[PBEsol] MnPd2 [Cmcm], on the lattice of MnFe2: nearest-neighbor distance averaged over all atoms = 2.381 angstrom, mean Pd-site bond distance (CN = 12) = 2.416 angstrom
[r2SCAN] BaSnBi2 [Cmcm], ε_biax = +3% in the (100) plane, all other strains zero: nearest-neighbor distance averaged over all atoms = 3.336 angstrom, shortest Ba–neighbor distance in the first coordination shell = 3.618 angstrom, maximum first-shell bond length around barium = 4.496 angstrom
[PBEsol] MgNa2SiSe4 [I-42m], on the lattice of MgAg2SiSe4: nearest-neighbor distance averaged over all atoms = 2.391 angstrom, mean Na-site bond distance (CN = 4) = 2.645 angstrom
[r²SCAN+D3(BJ)] Ti2V2SSe7 [P3m1], on the lattice of Ti2Mo2SSe7: nearest-neighbor distance averaged over all atoms = 2.502 angstrom, mean V-site bond distance (CN = 6) = 2.479 angstrom
[PBEsol] CeIr3B [Pm-3m], ε_biax = -2.4% in the (001) plane, all other strains zero: nearest-neighbor distance averaged over all atoms = 2.241 angstrom, shortest B–neighbor distance in the first coordination shell = 2.060 angstrom, maximum first-shell bond length around boron = 2.111 angstrom
[PBEsol] TiNiZn4Cd2 [P4/mmm], lattice parameters set to MnNiZn4Cd2 values: nearest-neighbor distance averaged over all atoms = 2.688 angstrom, mean Ti-site bond distance (CN = 12) = 2.777 angstrom
[r2SCAN] Ga5AlP2As4 [Pmm2], applied [010]–[001] shear of +1.8%: nearest-neighbor distance averaged over all atoms = 2.406 angstrom, shortest Ga–neighbor distance in the first coordination shell = 2.376 angstrom, maximum first-shell bond length around gallium = 2.456 angstrom
[r²SCAN+D3(BJ)] C4H16Cl6N2Pt [Immm], -2.4% uniaxial strain along [100], other dimensions held: nearest-neighbor distance averaged over all atoms = 1.374 angstrom, shortest Pt–neighbor distance in the first coordination shell = 2.331 angstrom, maximum first-shell bond length around platinum = 2.341 angstrom
[r2SCAN] Cr4RhPt [F-43m] (remark: doubtful): nearest-neighbor distance averaged over all atoms = 2.446 angstrom
[PBEsol] FeB [Cmcm], uniaxial ε_[010] = +1.5%, ε⊥ = 0: nearest-neighbor distance averaged over all atoms = 1.968 angstrom, shortest B–neighbor distance in the first coordination shell = 1.821 angstrom, maximum first-shell bond length around boron = 1.821 angstrom
[PBEsol] VAlO3 [P63/mmc], ++−− spin pattern: nearest-neighbor distance averaged over all atoms = 1.889 angstrom
[PBEsol] CaZnOTe [P63mc], on the lattice of SrZnOTe: nearest-neighbor distance averaged over all atoms = 2.231 angstrom, mean Ca-site bond distance (CN = 3) = 2.430 angstrom
[r2SCAN] low-temperature orthorhombic La2CuO4, applied [001]–[100] shear of +0.75%: nearest-neighbor distance averaged over all atoms = 2.148 angstrom, shortest Cu–neighbor distance in the first coordination shell = 1.904 angstrom, maximum first-shell bond length around copper = 1.918 angstrom
[r2SCAN] RuNi2Al3 [P-3m1], ε_biax = +1.5% in the (11-20) plane, all other strains zero: nearest-neighbor distance averaged over all atoms = 2.515 angstrom, shortest Ni–neighbor distance in the first coordination shell = 2.501 angstrom, maximum first-shell bond length around nickel = 2.569 angstrom
[PBEsol] Sc2MnCuSn4 [Amm2], lattice parameters set to Sc2MnCuGa4 values: nearest-neighbor distance averaged over all atoms = 2.499 angstrom, mean Sn-site bond distance (CN = 12) = 2.842 angstrom
[PBEsol] TiCu2Pt [P4/mmm], lattice parameters set to TiRu2Pt values: nearest-neighbor distance averaged over all atoms = 2.696 angstrom, mean Cu-site bond distance (CN = 12) = 2.707 angstrom
[r2SCAN] BaVAs2O8 [C2/m], +1% biaxial strain in the (001) plane, other dimensions held: nearest-neighbor distance averaged over all atoms = 1.799 angstrom, shortest V–neighbor distance in the first coordination shell = 1.863 angstrom, maximum first-shell bond length around vanadium = 1.961 angstrom
[r2SCAN] Hg3TeSe2 [Cmc21], uniaxial ε_[001] = -3%, ε⊥ = 0: nearest-neighbor distance averaged over all atoms = 2.687 angstrom, shortest Se–neighbor distance in the first coordination shell = 2.663 angstrom, maximum first-shell bond length around selenium = 2.669 angstrom
[r2SCAN] Cu8AgAu [P2/m], lattice parameters set to Pt8AgAu values: nearest-neighbor distance averaged over all atoms = 2.639 angstrom, mean Cu-site bond distance (CN = 12) = 2.770 angstrom
[HSE06] Ca3SiO [Imma], uniaxial ε_[010] = +1%, ε⊥ = 0: nearest-neighbor distance averaged over all atoms = 2.516 angstrom, shortest Si–neighbor distance in the first coordination shell = 3.100 angstrom, maximum first-shell bond length around silicon = 3.577 angstrom
[r2SCAN] SrPbGeSe4 [Ama2], applied [100]–[010] shear of +3.6%: nearest-neighbor distance averaged over all atoms = 2.547 angstrom, shortest Se–neighbor distance in the first coordination shell = 2.364 angstrom, maximum first-shell bond length around selenium = 2.377 angstrom
[r2SCAN] ordered Ga0.2Al0.8P0.8As0.2 [R3m], applied [0001]–[11-20] shear of +2.4%: nearest-neighbor distance averaged over all atoms = 2.373 angstrom, shortest Ga–neighbor distance in the first coordination shell = 2.369 angstrom, maximum first-shell bond length around gallium = 2.387 angstrom
[r2SCAN] FePd8 [I4/mmm], lattice parameters set to FeCo8 values: nearest-neighbor distance averaged over all atoms = 2.454 angstrom, mean Pd-site bond distance (CN = 12) = 2.493 angstrom
[r2SCAN] CuInSn [F-43m], uniaxial ε_[100] = +2%, ε⊥ = 0: nearest-neighbor distance averaged over all atoms = 2.758 angstrom, shortest Cu–neighbor distance in the first coordination shell = 2.757 angstrom, maximum first-shell bond length around copper = 2.785 angstrom
[r2SCAN] RhRu6Pt [P-6m2], lattice parameters set to RhCo6Pt values: nearest-neighbor distance averaged over all atoms = 2.529 angstrom, mean Ru-site bond distance (CN = 12) = 2.557 angstrom
[PBEsol] SnS, sheet: nearest-neighbor distance averaged over all atoms = 2.557 angstrom, thickness between the outermost atoms = 2.833 angstrom, lattice parameter a = 4.044 angstrom, lattice parameter b = 4.094 angstrom, mean S-site bond distance (CN = 5) = 2.826 angstrom
[r2SCAN] InGa5BP7 [R3m], on the lattice of InGa5BAs7: nearest-neighbor distance averaged over all atoms = 2.379 angstrom, mean first-shell distance at the P site = 2.439 angstrom
[r2SCAN] FeMn2Si2 [Immm], lattice parameters set to FeTi2Si2 values: nearest-neighbor distance averaged over all atoms = 2.381 angstrom, mean Mn-site bond distance (CN = 15) = 2.880 angstrom
[r2SCAN] beta-Mn-type Mo3Al2C, ε_biax = +3% in the (110) plane, all other strains zero: nearest-neighbor distance averaged over all atoms = 2.315 angstrom, shortest Mo–neighbor distance in the first coordination shell = 2.172 angstrom, maximum first-shell bond length around molybdenum = 2.225 angstrom
[r²SCAN+D3(BJ)] Ta3ReS6Se2 [Imm2], ε_biax = +3% in the (010) plane, all other strains zero: nearest-neighbor distance averaged over all atoms = 2.476 angstrom, shortest Ta–neighbor distance in the first coordination shell = 2.467 angstrom, maximum first-shell bond length around tantalum = 2.598 angstrom
[r2SCAN] SrPb2As2 [P-3m1], lattice parameters set to SrCa2As2 values: nearest-neighbor distance averaged over all atoms = 3.029 angstrom, mean Pb-site bond distance (CN = 4) = 3.052 angstrom
[PBEsol] Ca2Co2Cu [Immm], 120° spin-spiral state: nearest-neighbor distance averaged over all atoms = 2.575 angstrom